First-principles data

Ru2AgGe (space group P1)
functional: DFT (r2SCAN)
formation energy: -0.06 eV per atom

ordered PdSe0.5S0.5 (space group Cccm)
functional: r2SCAN+rVV10
formation energy: -0.42 eV per atom

Ti3NbGe2 (space group Amm2)
functional: DFT (r2SCAN)
formation energy: -0.66 eV per atom

AgTiVO5 (space group P2_1/c)
functional: r2SCAN+rVV10
formation energy: -2.41 eV per atom

beta-SnS
functional: r2SCAN+rVV10
formation energy: -0.50 eV per atom
expt.: SnS (Pnma): formation enthalpy -100 kJ/mol (298 K)

Bi2O3 (space group P3_121)
functional: DFT (r2SCAN)
formation energy: -1.18 eV per atom
expt.: Bi2O3 (monoclinic, P21/c): formation enthalpy -574 kJ/mol, or -1.19 eV/atom (298 K)

Sn3Si (space group P-1)
functional: DFT (r2SCAN)
formation energy: 0.06 eV per atom

SnS2 (space group I-42d), nonmagnetic calculation
functional: r2SCAN+rVV10
formation energy: -0.41 eV per atom
expt.: SnS2 (P-3m1): formation enthalpy -0.5307 eV/atom (298 K)